{"formula": "a single Co adatom on Cu(100) with Pt in a quarter of its top layer", "xc": "GGA-PBEsol", "remark": "the same calculation in r2SCAN+rVV10 missed its lab check on metal adatoms; the added element's arrangement is assumed", "ΔE_ads from the free atom (negative = exothermic) [eV]": -3.920}